First-principles data

compound & system & theory & remark & result \\
\hline
gaseous RuOI2 & name: diiodooxoruthenium & CCSD(T)//ωB97X-D3(BJ) & not checked against measurements; a ground state's spin is unsure; probably a little low, as the bonds to iodine come out too short & VEA 2.68 eV \\
gaseous HfI2 & name: hafnium diiodide & r2SCAN-D4//ωB97X-D3(BJ) & not checked against measurements; probably a little low, as the bonds to iodine come out too short & VEA 1.28 eV; vertical detachment energy of the anion 1.36 eV \\
gaseous GaMeI2 & name: diiodo(methyl)gallium & B2GP-PLYP-D3(BJ)//ωB97X-D3(BJ) & not checked against measurements; probably a little low, as the bonds to iodine come out too short & VEA 0.03 eV; vertical detachment energy of the anion 2.35 eV \\
gaseous AuI & name: gold monoiodide & r2SCAN-D4//ωB97X-D3(BJ) & not checked against measurements; probably a little low, as the bonds to iodine come out too short & VEA 2.09 eV; vertical detachment energy of the anion 2.34 eV \\
gaseous CoF(CO)2 & name: dicarbonylfluorocobalt & r2SCAN-D4//ωB97X-D3(BJ) & not checked against measurements; the double hybrid and the other functionals disagree & VEA 1.55 eV \\
gaseous B(CF3)Cl2 & name: dichloro(trifluoromethyl)borane & B2GP-PLYP-D3(BJ)//ωB97X-D3(BJ) & not checked against measurements & VEA 0.44 eV; adiabatic electron affinity EA_ad 1.05 eV; vertical detachment energy of the anion 2.01 eV \\
gaseous TiCl3I & name: trichloroiodotitanium & ωB97M-V//ωB97X-D3(BJ) & not checked against measurements; unsure, as CCSD(T) disagrees; probably a little low, as the bonds to iodine come out too short & VEA 2.69 eV; vertical detachment energy of the anion 3.60 eV \\
gaseous Ni(NMe2) & name: (dimethylamido)nickel & ωB97M-V//ωB97X-D3(BJ) & not checked against measurements & VEA 0.65 eV \\
gaseous MoClI & name: chloroiodomolybdenum & r2SCAN-D4//ωB97X-D3(BJ) & not checked against measurements; probably a little low, as the bonds to iodine come out too short & VEA 1.91 eV; vertical detachment energy of the anion 2.75 eV \\
gaseous Nb(OEt) & name: ethoxoniobium & B2GP-PLYP-D3(BJ)//ωB97X-D3(BJ) & not checked against measurements; spin-contaminated & VEA 0.57 eV; adiabatic electron affinity EA_ad 0.61 eV; vertical detachment energy of the anion 0.64 eV \\
gaseous Cr(CO)3 & name: tricarbonylchromium & B2GP-PLYP-D3(BJ)//ωB97X-D3(BJ) & not checked against measurements; a ground state's spin is unsure & VEA 1.02 eV; adiabatic electron affinity EA_ad 1.26 eV; vertical detachment energy of the anion 1.28 eV \\
gaseous IrF6 & name: iridium hexafluoride & PBE0-D3(BJ)//ωB97X-D3(BJ) & not checked against measurements; includes a large, rough spin-orbit shift & VEA 5.36 eV; adiabatic electron affinity EA_ad 5.61 eV; vertical detachment energy of the anion 5.95 eV \\
gaseous SnBr3I & name: tribromoiodotin & B2GP-PLYP-D3(BJ)//ωB97X-D3(BJ) & not checked against measurements; probably a little low, as the bonds to iodine come out too short & VEA 1.69 eV; vertical detachment energy of the anion 3.36 eV \\
gaseous MnO(OH)2 & name: dihydroxooxomanganese & B2GP-PLYP-D3(BJ)//ωB97X-D3(BJ) & not checked against measurements; the double hybrid and the other functionals disagree; spin-contaminated & VEA 2.09 eV \\
gaseous MoCl4(OMe) & name: tetrachloro(methoxo)molybdenum & ωB97M-V//ωB97X-D3(BJ) & not checked against measurements & VEA 3.28 eV; adiabatic electron affinity EA_ad 3.81 eV; vertical detachment energy of the anion 4.13 eV \\
gaseous MgO & name: magnesium monoxide & ωB97M-V//ωB97X-D3(BJ) & not checked against measurements; spin-contaminated; not a one-electron transition, so may not be a spectrum's first strong band & VEA 1.63 eV \\